{"compound": "TiPtSiGe", "space_group": "Pmc21", "system": "(010) surface, 19.6 Å film", "method": "DFT (PBE)", "mean distance to the nearest neighbour [Å]": 2.511, "distance between the film's outermost nuclei [Å]": 18.03, "shortest distance between two atoms [Å]": 2.369}
{"compound": "W4Se5Te3", "space_group": "Pm", "system": "neutral Te vacancy (site 2 of 3), 24-atom cell", "method": "rev-vdW-DF2", "mean outward shift of the defect site's first shell of neighbours [Å]": -0.116, "largest shift of a host atom [Å]": 0.139}
{"compound": "zirconium molybdate", "system": "freestanding sheet", "method": "LAK", "electron affinity [eV]": 5.49}
{"compound": "BiInSe3", "space_group": "R3m", "system": "freestanding sheet, 3 layers", "method": "PBE+D3(BJ)", "cleavage energy [J/m²]": 0.41}
{"compound": "SnGe", "space_group": "C2/m", "system": "(100) surface, 10.7 Å film", "method": "DFT (PBE)", "remark": "doubtful", "density of states within about 0.2 eV of the Fermi level [states/eV per atom]": 0.364}
{"compound": "silicon dioxide", "system": "(0001) surface slab, about 7 Å thick, with Se for the outermost O", "method": "DFT (PBEsol)", "electron affinity [eV]": 4.12}
{"compound": "SiGe7", "space_group": "P-43m", "method": "B3LYP", "remark": "doubtful: it includes the strain energy of another functional's geometry", "energy of mixing from Ge and Si in the Fd-3m structure [meV/atom]": 9.291}
{"compound": "Fe2PtNiB2", "space_group": "Fmm2", "method": "DFT (PBE)", "net moment [μB per atom]": 0.73}
{"compound": "titanium orthosilicate", "space_group": "I41md", "system": "vanadium replacing Ti, 25% V", "method": "DFT (PBE)", "remark": "doubtful", "largest spin moment on one atom [μB]": 0.983}
{"compound": "Li4Cl3Br", "space_group": "Cmmm", "system": "neutral Br vacancy, 32-atom cell, from the pure elements", "method": "DFT (PBE)", "defect formation energy [eV]": 4.00}
{"compound": "(010)-oriented TiMoSi2 surface", "space_group": "P-6m2", "system": "7.3 Å film", "method": "PET-OMat-S (machine-learned potential)", "surface energy [J/m²]": 1.89}
{"compound": "MgZn4O5", "space_group": "R3m", "method": "SevenNet-l3i5 (machine-learned potential)", "elastic constant C44 [GPa]": 34.80, "Poisson's ratio (Hill average)": 0.358}
{"compound": "Sb4SSe3Te2", "space_group": "P1", "system": "neutral Sb vacancy (site 3 of 4), 30-atom cell", "method": "rev-vdW-DF2", "calculated widest gap near the Fermi level [eV]": 0.514, "calculated gap between filled and empty levels [eV]": 0.000}
{"compound": "Ga4PAs3", "space_group": "R3m", "system": "neutral P vacancy, 32-atom cell, from the pure elements", "method": "DFT-LDA", "remark": "doubtful: it includes the strain energy of another functional's geometry", "defect formation energy [eV]": 3.14}
{"compound": "Sr3Mg3N4", "space_group": "P2/m", "method": "DFT (PBE)", "lattice constant a [Å]": 5.841, "lattice constant b [Å]": 3.914, "lattice constant c [Å]": 8.253}
{"compound": "MgAlB4", "space_group": "Immm", "method": "DFT (PBEsol)", "volume [Å³ per atom]": 8.9}